GGA-PBE run on MgZn2O3 [P3m1, #156], +3% biaxial strain in the (0001) plane finished: εzz (z normal to the (0001) plane) = -3.290 %
GGA-PBEsol run on TiSn3S4Te4 [R3m, #160], -1.6% biaxial strain in the (0001) plane finished: εzz (z normal to the (0001) plane) = 1.373 %
r2SCAN+D3(BJ) run on ZrSnSSe3 [P3m1], -1.2% biaxial strain in the (0001) plane finished: εzz (z normal to the (0001) plane) = 0.677 %
PBE+D3(BJ) run on MoSTe [P-3m1, #164], +0.8% biaxial strain in the (0001) plane finished: εzz (z normal to the (0001) plane) = -0.309 %
PBE+D3(BJ) run on Nb4SSe7 [P3m1], -1% biaxial strain in the (0001) plane finished: εzz (z normal to the (0001) plane) = 0.391 %
r²SCAN run on ordered Cd0.5Zn0.5Te [P3m1, #156], +1% biaxial strain in the (0001) plane finished: εzz (z normal to the (0001) plane) = -0.600 %
GGA-PBEsol run on In2GaSb3 [P3m1, #156], +1% biaxial strain in the (0001) plane finished: εzz (z normal to the (0001) plane) = -0.614 %
r²SCAN run on NiCO3 [R-3c], +1% biaxial strain in the (0001) plane finished: εzz (z normal to the (0001) plane) = -0.955 %